Crystal & System & Method & Remark & Energy barrier relative to the adsorbed reactants [eV] & E_TS relative to the separated reactants [eV] & E_a,rev (from adsorbed products) [eV] \\
\hline
α-cristobalite SiO2(101) with 4.9 single silanols per nm² & reaction O-Sn(tBu)(NMe2)2* + NH3 → O-Sn(tBu)(NH2)(NMe2)* + HNMe2 (co-reactant's ligand exchange; following O-H* + Sn(tBu)(NMe2)3 → O-Sn(tBu)(NMe2)2* + HNMe2; the grafted Sn is bonded to one O of the surface), 1.63 nm² cell & HSE06-D3(BJ)//r²SCAN+rVV10 with a ωB97M-V cluster correction & r2SCAN+rVV10 missed its lab check on barriers; a lower path may exist & 1.01 & 0.35 & 0.77 \\